First-principles data

titanium silicide TiSi (space group Pnma, orthorhombic), (011) surface, outer planes as cut: Ti2/Ti2/Si2/Si2 at depths of 0.0/0.7/1.5/2.1 Å, axes: 6.5 × 3.6 × 5.0 Å by rev-vdW-DF2 (remark: not checked against measurements) -> specific surface energy (at mid-range chemical potentials) 3.27 J m⁻², specific surface energy (Si-poor limit) 3.10 J m⁻², specific surface energy (Si-rich limit) 3.45 J m⁻²
the reaction (CH3)3CN* → CH3C(CH2)(CH3)N* + H* on Si-terminated hexagonal MoSi2(10-11) by harmonic transition-state theory on RPBE//rev-vdW-DF2 (remark: the surface itself rearranges) -> 200 °C forward rate constant, log10(k/s⁻¹) -7.6, 300 °C forward rate constant, log10(k/s⁻¹) -4.1, 400 °C forward rate constant, log10(k/s⁻¹) -1.7, log10 of the site-normalized backward rate constant in s⁻¹ at unit coverages, 300 °C -1.1